{"formula": "Y5N4", "sg": "No. 164", "xc": "r²SCAN, with independent particles", "imaginary part of the film's refractive index at 365 nm": 0.96, "n (film, λ = 365 nm)": 2.54}
{"formula": "HfZr3N4", "sg": "No. 166", "xc": "r²SCAN, with independent particles", "imaginary part of the film's refractive index at 365 nm": 0.64, "n (film, λ = 365 nm)": 0.86}
{"formula": "HoTaO4", "sg": "C2/c", "xc": "r²SCAN with the gap of HSE06, with independent particles", "imaginary part of the film's refractive index at 365 nm": 0.00, "n (film, λ = 365 nm)": 2.14}
{"formula": "Sr2RuTaO6", "sg": "No. 123", "xc": "r²SCAN, with independent particles", "imaginary part of the film's refractive index at 365 nm": 0.59, "n (film, λ = 365 nm)": 2.37}
{"formula": "AgCdCr4Se8", "sg": "No. 216", "xc": "r²SCAN, with independent particles", "imaginary part of the film's refractive index at 365 nm": 1.59, "n (film, λ = 365 nm)": 2.86}
{"formula": "TaCrB4", "sg": "No. 191", "xc": "r²SCAN, with independent particles", "imaginary part of the film's refractive index at 365 nm": 2.50, "n (film, λ = 365 nm)": 2.45}
{"formula": "Pm6HgS4", "sg": "No. 63", "xc": "r²SCAN, with independent particles", "imaginary part of the film's refractive index at 365 nm": 1.49, "n (film, λ = 365 nm)": 1.62}
{"formula": "YCu4Hg", "sg": "No. 216", "xc": "r²SCAN, with independent particles", "imaginary part of the film's refractive index at 365 nm": 2.67, "n (film, λ = 365 nm)": 1.86}
{"formula": "GaAlSb2", "sg": "P-4m2", "xc": "r²SCAN+rVV10 with the gap of HSE06, with independent particles", "imaginary part of the film's refractive index at 365 nm": 1.53, "n (film, λ = 365 nm)": 4.21}
{"formula": "In3AlAs4", "sg": "No. 215", "xc": "r²SCAN+rVV10 with the gap of HSE06, with independent particles", "imaginary part of the film's refractive index at 365 nm": 1.39, "n (film, λ = 365 nm)": 3.41}
{"formula": "Y6In2C", "sg": "Fm-3m", "xc": "r²SCAN, with independent particles", "imaginary part of the film's refractive index at 365 nm": 2.00, "n (film, λ = 365 nm)": 2.24}
{"formula": "Pd2Te", "sg": "No. 62", "xc": "r²SCAN, with independent particles", "imaginary part of the film's refractive index at 365 nm": 2.17, "n (film, λ = 365 nm)": 2.14}
{"formula": "Sc2ZnGe2", "sg": "No. 127", "xc": "r²SCAN, with independent particles", "imaginary part of the film's refractive index at 365 nm": 2.72, "n (film, λ = 365 nm)": 2.68}
{"formula": "Ta3AlC2", "sg": "P63/mmc", "xc": "r²SCAN, with independent particles", "imaginary part of the film's refractive index at 365 nm": 2.89, "n (film, λ = 365 nm)": 2.88}
{"formula": "body-centered cubic niobium", "xc": "r²SCAN, with independent particles", "imaginary part of the film's refractive index at 365 nm": 3.01, "n (film, λ = 365 nm)": 2.61}
{"formula": "Ga4SnSb2Te", "sg": "No. 82", "xc": "r²SCAN with the gap of HSE06, with independent particles", "imaginary part of the film's refractive index at 365 nm": 2.05, "n (film, λ = 365 nm)": 3.77}
{"formula": "Mn3Cr3O8", "sg": "No. 12", "xc": "r²SCAN+U with the gap of HSE06, with independent particles", "imaginary part of the film's refractive index at 365 nm": 0.08, "n (film, λ = 365 nm)": 2.28}
{"formula": "La2Zn5Pb", "sg": "Cmcm", "xc": "r²SCAN, with independent particles", "imaginary part of the film's refractive index at 365 nm": 2.80, "n (film, λ = 365 nm)": 2.10}
{"formula": "Cs2HgGeTe4", "sg": "I-42m", "xc": "r²SCAN+rVV10 with the gap of HSE06, with independent particles", "imaginary part of the film's refractive index at 365 nm": 1.00, "n (film, λ = 365 nm)": 2.65}
{"formula": "MgVO3", "sg": "No. 63", "xc": "r²SCAN+U with the gap of HSE06, with independent particles", "imaginary part of the film's refractive index at 365 nm": 0.00, "n (film, λ = 365 nm)": 1.87}
{"formula": "ZnAl2GeN4", "sg": "No. 121", "xc": "r²SCAN with the gap of HSE06, with independent particles", "imaginary part of the film's refractive index at 365 nm": 0.00, "n (film, λ = 365 nm)": 2.27}
{"formula": "Cr2TiTe4", "sg": "No. 12", "xc": "r²SCAN, with independent particles", "imaginary part of the film's refractive index at 365 nm": 1.79, "n (film, λ = 365 nm)": 2.81}
{"formula": "TaSiAs", "sg": "P4/nmm", "xc": "r²SCAN, with independent particles", "imaginary part of the film's refractive index at 365 nm": 3.03, "n (film, λ = 365 nm)": 3.73}
{"formula": "Mn3Fe", "sg": "No. 47", "xc": "r²SCAN, with independent particles", "imaginary part of the film's refractive index at 365 nm": 3.11, "n (film, λ = 365 nm)": 2.46}